First-principles data

compound  case  functional  length of the Cl–In bond formed in the reaction, in the product geometry [Å]
(01-12) facet of InF3  ligand transfer F* + SiCl(CH3)3 → Cl* + SiF(CH3)3, which hands Cl to a top In atom (originally bonded to 6 F), 1.17 nm² slab cell  r2SCAN+rVV10  2.55